PBEsol gives a sheet of HfZrVSe6 (+0.5% biaxial strain in its plane) (remark: doubtful) a work function φ of 5.52 eV.
MACE-MPA-0 (machine-learned potential) gives MgPb3 (space group Pm-3m) (remark: without LO-TO splitting) a highest phonon wavenumber at q = 0 (without LO–TO splitting) of 112 cm-1.
PET-OMAD-S (machine-learned potential) predicts that tetragonal perovskite BaTiO3 (+1.6% (100) biaxial strain) has a lowest Γ-point phonon frequency excluding acoustic modes (imaginary reported as negative) of -193.4 cm-1.
SevenNet-l3i5 (machine-learned potential) gives Zn2TiSiO6 (space group P4/mmm) (remark: without LO-TO splitting) a highest phonon wavenumber at q = 0 (without LO–TO splitting) of 956 cm-1.
PBEsol gives defect chalcopyrite HgGa2Se4 (+0.75% uniaxial deformation along [001]) (remark: doubtful) an εs of 13.4.
r2SCAN gives IrAgCuIn (space group Pmmm) (-0.75% (001) biaxial strain) a mean atomic volume of 15.6 Å3/atom.
vdW-DF-C09 gives TaNbW2S8 (space group P-6m2) a near-Fermi-level density of states (DOS, window half-width ≈ 0.4 eV) of 0.343 states/eV per atom.
PBE gives Ga3Al4P4As3 (space group Cm) (lattice fixed to that of In3Al4P4As3) a hole effective mass mh* harmonically averaged over directions of 0.146 m0.
PBE predicts that NaSr2Ta3O10 (space group P4/mmm) (lattice fixed to that of NaCa2Ta3O10) has a ⟨dNN⟩ of 2.080 angstrom and a mean bond length between the Sr site and its 12 nearest neighbours of 2.796 angstrom.
AM05 predicts that SrNbO2Se (space group P4/mmm) has a near-Fermi-level density of states (DOS, window half-width ≈ 0.2 eV) of 0.324 states/eV per atom.
PBE predicts that HfReS2Se2 (space group P-6m2) (+1.2% (0001) biaxial strain) has a near-Fermi-level density of states (DOS, window half-width ≈ 0.2 eV) of 0.406 states/eV per atom.
PBEsol predicts that K2CdHgCl6 (space group P4/mmm) (at 1.5 GPa) has a mean atomic volume of 27.0 Å3/atom.
PBEsol gives Hf2TaNi2Si3 (space group Cm) (-1.6% (001) biaxial strain) a mean atomic volume of 14.1 Å3/atom.
PBE predicts that Ce2Ni2In (space group P4/mbm) (lattice fixed to that of La2Ni2In) has a near-Fermi-level density of states (DOS, window half-width ≈ 0.2 eV) of 2.095 states/eV per atom, a spin polarisation near the Fermi level of 31.59 % and a largest local magnetic moment (spin contribution) of 0.298 μB.
r2SCAN gives NiCuAl2 (space group P4/mmm) a Debye temperature from elastic constants of 513.2 K.
PBEsol gives Li2NiH4 (space group I4/mmm) a calculated band gap Eg of 0.37 eV.
LDA predicts that B2 TiRu (space group Pm-3m) has a near-Fermi-level density of states (DOS, window half-width ≈ 0.2 eV) of 0.276 states/eV per atom and a mean Fermi velocity ⟨vF⟩ of 6.655 10⁵ m/s.
PBEsol gives Al6P4SbAs (space group Pm) a mean atomic volume of 22.2 Å3/atom.
TASK gives ordered Sn0.5Ge0.5O2 (space group Cmmm) (lattice fixed to that of TiGeO4) a calculated band gap Eg of 3.64 eV.
LDA gives B2NAs (space group P-6m2) (on the lattice of B2NP) (remark: without LO-TO splitting) a highest phonon wavenumber at q = 0 (without LO–TO splitting) of 1387 cm-1.
PBEsol gives SnSrTi2O6 (space group Fm-3m) a conduction-band effective mass of 0.58 m0.
PBEsol predicts that KH2OCl (space group Cmcm) has a mean atomic volume of 17.9 Å3/atom.
CHGNet 0.3.0 (machine-learned potential) predicts that YNi2B2C (space group I4/mmm) has a mean atomic volume of 10.9 Å3/atom.
PBEsol predicts that NbSiCSn (space group Cm) (lattice fixed to that of GeSiCSn) has a near-Fermi-level density of states (DOS, window half-width ≈ 0.4 eV) of 0.470 states/eV per atom.